Calculated properties

(In, Lu) co-doped layered hexagonal AlN with 8.33% In and 8.33% Lu on the cation sites, layers held flat, stress-free, one quasi-random Al40In4Lu4N48 cell by HSE06 on r2SCAN+rVV10 geometries (remark: not checked against measurements) → energy relative to the wurtzite phase 253.0 meV per formula unit
rs-AlN with 16.7 cation% In and 16.7 cation% Y, stress-free, one quasi-random Al32In8Y8N48 cell by DFT (LDA) (remark: the same calculation in r2SCAN+rVV10 missed its lab check) → energy relative to the wurtzite phase 299.0 meV per formula unit
zinc blende AlN with Ga on 4.17% of the cation sites and Gd on 4.17% of the cation sites, stress-free, one quasi-random Al44Ga2Gd2N48 cell by r2SCAN+rVV10 (remark: not checked against measurements) → energy relative to the wurtzite phase 49.1 meV per formula unit
(Zn, Ge) co-doped layered hexagonal GaN with 12.5% Zn and 12.5% Ge on the cation sites, layers held flat, stress-free, one quasi-random Ga36Zn6Ge6N48 cell by HSE06 on r2SCAN+rVV10 geometries (remark: not checked against measurements) → energy relative to the wurtzite phase 453.7 meV per formula unit
zinc blende GaN with Sr on 4.17% of the cation sites and Sn on 4.17% of the cation sites, stress-free, one quasi-random Ga44Sr2Sn2N48 cell by r2SCAN+rVV10 (remark: not checked against measurements) → energy relative to the wurtzite phase 31.7 meV per formula unit
rock salt Al0.75Sc0.25N with Mg on 4.17% of the cation sites and Zr on 4.17% of the cation sites, stress-free, one quasi-random Al32Sc12Zr2Mg2N48 cell by DFT-PBEsol (remark: the same calculation in r2SCAN+rVV10 missed its lab check) → energy relative to the wurtzite phase 47.8 meV per formula unit
In+Gd co-substituted AlN in the zinc blende structure (cation site fractions: In 16.7%, Gd 16.7%), stress-free, one quasi-random Al32In8Gd8N48 cell by DFT (LDA) (remark: not checked against measurements) → energy relative to the wurtzite phase 39.2 meV per formula unit
rs-GaN with 4.17 cation% Sr and 4.17 cation% Ti, stress-free, one quasi-random Ga44Sr2Ti2N48 cell by r2SCAN+rVV10 (remark: this method missed its lab check) → energy relative to the wurtzite phase 782.0 meV per formula unit
sphalerite-type AlN with 12.5% Mg occupancy of the cation sites and a compensating vacancy fraction of 4.17% on the N sites, stress-free, one quasi-random Al42Mg6N46 cell by DFT-PBEsol (remark: not checked against measurements) → energy relative to the wurtzite phase 74.9 meV per formula unit
rs-Al0.75Sc0.25N with 8.33 cation% Ca and 8.33 cation% Hf, stress-free, one quasi-random Al28Sc12Hf4Ca4N48 cell by DFT-PBEsol (remark: the same calculation in r2SCAN+rVV10 missed its lab check) → energy relative to the wurtzite phase 30.2 meV per formula unit
Li+Y co-substituted ZnO in the zinc blende structure (cation site fractions: Li 16.7%, Y 16.7%), stress-free, one quasi-random Zn32Li8Y8O48 cell by DFT (LDA) (remark: not checked against measurements) → energy relative to the wurtzite phase 35.4 meV per formula unit
rs-AlN with 12.5 cation% Be and 12.5 cation% Sn, stress-free, one quasi-random Al36Be6Sn6N48 cell by DFT (LDA) (remark: the same calculation in r2SCAN+rVV10 missed its lab check) → energy relative to the wurtzite phase 302.7 meV per formula unit